Simulation summary

r²SCANh gives TaFrTeO6 [Imma, #74] a formation enthalpy of -2.15 eV/atom.
r²SCAN+rVV10 predicts that GaAsO4 (gallium arsenate) [P2/c, #13] has a formation enthalpy of -1.69 eV/atom. When GaAsO4 (P3121) is measured, the formation enthalpy is -240.6 kcal/mol (298 K).
r²SCAN+rVV10 gives Cs2S2 (dicesium disulfide) [Pbam, #55] a formation enthalpy of -1.16 eV/atom.
r²SCAN+D4 gives ScO4I [Pnma, #62] a formation enthalpy of -1.78 eV/atom.
r²SCAN+U predicts that W6Ti4O25 [Cmcm, #63] has a formation enthalpy of -2.51 eV/atom.
r²SCAN+U+rVV10 gives CuSiO3 [C2/m] a formation enthalpy of -2.11 eV/atom.
r²SCAN+rVV10 gives Sc3CsTe5 [C2/m, #12] a formation enthalpy of -1.48 eV/atom.
r²SCAN+rVV10 gives Cd3Bi2OF10 [Pm, #6] a formation enthalpy of -2.39 eV/atom.